First-principles data

r2SCAN-L run on Ca2IrPdZn (Imm2) finished: DOS near E_F (about ±0.2 eV) = 0.364 states/eV per atom
HSE12 run on Zr2MnRh, (110)-oriented film, around 11 Å in thickness finished: DOS near E_F (about ±0.2 eV) = 0.403 states/eV per atom, electron spin polarization in an energy window around E_F = -5.18 %, largest local magnetic moment (spin contribution) = 3.911 Bohr magnetons
r²SCAN run on In3Au2SbP4 (Cm) (remark: doubtful: the cell and its end members may not have kept one structure) finished: energy relative to the composition-weighted average of In3Au2Sb5 and In3Au2P5 in their C2/m forms = 7.550 meV per atom
HSE run on Ca4MgS5 (Immm) (remark: doubtful: it includes the strain energy of another functional's geometry) finished: ΔH_f = -2.1 eV/atom
SevenNet-0 (machine-learned potential) run on RbSr2TaO5 (Immm) (remark: without LO-TO splitting) finished: ω_max(Γ) = 672 cm⁻¹
GGA-PBEsol run on Cs2AuBi (Cmcm) finished: atomic volume = 42 Å3/atom
r2SCAN+rVV10 run on Fe6Ga2Al (C2/m) (remark: doubtful: it includes the strain energy of another functional's geometry) finished: ΔH_f = -0.1 eV/atom
PET-OMat-S (machine-learned potential) run on In5NP3As(11-20) surface (R3m), 4.1 Å slab finished: γ_surf = 0.4 J/m2
r²SCAN run on PtCo2NiIrAl5 (Cm) (remark: doubtful) finished: atomic volume = 13 Å3/atom
GGA-PBEsol run on CoIn2(100) surface (Fddd), 7.7 Å slab (remark: doubtful) finished: electron spin polarization in an energy window around E_F = -35.06 %
r²SCAN run on CaCoSi (P4/nmm) finished: DOS near E_F (about ±0.4 eV) = 0.530 states/eV per atom
MACE-MPA-0+D3(BJ) (machine-learned potential) run on Sr2Bi2O5 (P2_1/m), Zn_Bi (site 2 of 2), on 1 of 8 sublattice sites finished: substitution energy = 1.1 eV
r²SCAN run on Cs2TaBr6(110) surface (Fm-3m), 15.1 Å slab finished: average distance from each atom to its closest neighbor = 2.833 Å, slab thickness between the outermost nuclei = 15.04 Å, smallest interatomic separation = 2.539 Å
HSE run on Ra2ZrO4(001) surface (I4/mmm), 13.8 Å slab finished: average distance from each atom to its closest neighbor = 2.309 Å, slab thickness between the outermost nuclei = 11.09 Å, smallest interatomic separation = 2.055 Å
PBEsol+D3(BJ) run on KPO2F2 (Pnma) finished: computed widest band gap in the vicinity of the Fermi level = 5.419 eV, computed HOMO-LUMO gap = 5.419 eV
HSE run on TiV5(100) surface (Cmmm), 10.8 Å slab finished: DOS near E_F (about ±0.2 eV) = 1.064 states/eV per atom